Calculated properties

We ran PBEsol on the (11-20) surface of In4GaAs2Sb3 in R3m (8.9 Å film) and found that its mean distance to the closest neighbouring atom is 2.669 Å, its geometric slab thickness excluding atomic radii is 7.723 Å and its shortest interatomic contact is 2.617 Å.
We ran PBEsol on the InGa3P2As2(010) surface in Cm (4.0 Å film) and found that its mean distance to the closest neighbouring atom is 2.354 Å, its geometric slab thickness excluding atomic radii is 2.769 Å and its shortest interatomic contact is 2.289 Å.
When a 2D sheet of ReVS3Te in Pmn21 (1 layer) is calculated with PBE+D3(BJ), the mean distance to the closest neighbouring atom is 2.406 Å, the vertical distance between the top and bottom atoms is 3.434 Å, the lattice parameter a is 3.188 Å and the b-axis length is 5.504 Å.
When the CoNi2(0001) surface in P-3m1 (6.0 Å film) is calculated with PBEsol, the mean distance to the closest neighbouring atom is 2.425 Å, the geometric slab thickness excluding atomic radii is 3.938 Å and the shortest interatomic contact is 2.425 Å.
We ran r2SCAN on the Zn4S3Se(11-20) surface in P3m1 (7.7 Å film) and found that its mean distance to the closest neighbouring atom is 2.289 Å, its geometric slab thickness excluding atomic radii is 6.418 Å and its shortest interatomic contact is 2.239 Å.
We ran PBEsol on the (11-20) surface of ScAgS2 in R3m (3.7 Å film) and found that its mean distance to the closest neighbouring atom is 2.426 Å, its geometric slab thickness excluding atomic radii is 2.304 Å and its shortest interatomic contact is 2.406 Å.
When a sheet of WSTe in P63mc (2 layers) is calculated with PBE+D3(BJ), the mean distance to the closest neighbouring atom is 2.525 Å, the vertical distance between the top and bottom atoms is 9.891 Å and the average spacing between adjacent layers is 6.481 Å.
When the (110) surface of zinc-blende InP in F-43m (10.4 Å film) is calculated with PBEsol, the mean distance to the closest neighbouring atom is 2.525 Å, the geometric slab thickness excluding atomic radii is 8.764 Å and the shortest interatomic contact is 2.506 Å.
We ran PBEsol on the InGaAlN3(001) surface in P21 (4.9 Å film) and found that its mean distance to the closest neighbouring atom is 1.869 Å, its geometric slab thickness excluding atomic radii is 3.552 Å and its shortest interatomic contact is 1.793 Å.
We ran PBE on the (110) surface of columbium carbide (NbC) in F-43m (13.7 Å film) and found that its mean distance to the closest neighbouring atom is 2.060 Å, its geometric slab thickness excluding atomic radii is 12.01 Å and its shortest interatomic contact is 2.021 Å.
We ran PBE+D3(BJ) on a 2D sheet of CuAlI4 in C2/m (1 layer) and found that its mean distance to the closest neighbouring atom is 2.762 Å, its vertical distance between the top and bottom atoms is 3.313 Å, its lattice parameter a is 3.995 Å and its b-axis length is 6.938 Å.
When the CoAl3(110) surface in P4/mmm (3.9 Å film) is calculated with PBE, the mean distance to the closest neighbouring atom is 2.535 Å, the geometric slab thickness excluding atomic radii is 2.070 Å and the shortest interatomic contact is 2.453 Å.
When the RuCoNiAl(110) surface in F-43m (4.1 Å film) is calculated with PBEsol, the mean distance to the closest neighbouring atom is 2.430 Å, the geometric slab thickness excluding atomic radii is 2.537 Å and the shortest interatomic contact is 2.395 Å.
When the CoPdSi2(100) surface in P21 (9.3 Å film) is calculated with PBE, the mean distance to the closest neighbouring atom is 2.376 Å, the geometric slab thickness excluding atomic radii is 7.720 Å and the shortest interatomic contact is 2.301 Å.
We ran PBE+D3(BJ) on a sheet of LiAuI4 in P21/c (1 layer) and found that its mean distance to the closest neighbouring atom is 2.697 Å, its vertical distance between the top and bottom atoms is 3.653 Å, its lattice parameter a is 4.267 Å and its b-axis length is 7.040 Å.
When the (110) surface of Al in Fm-3m (8.5 Å film) is calculated with PBEsol, the mean distance to the closest neighbouring atom is 2.755 Å, the geometric slab thickness excluding atomic radii is 6.823 Å and the shortest interatomic contact is 2.752 Å.